Computed values

[r2SCAN meta-GGA] Ta₂CrFe (Fm-3m, #225): electronic density of states near the Fermi level (within about 0.4 eV) = 0.431 states/eV per atom
[HSE06 hybrid DFT] C14 Mg2Lu (P63/mmc): electronic density of states near the Fermi level (within about 0.4 eV) = 0.688 states/eV per atom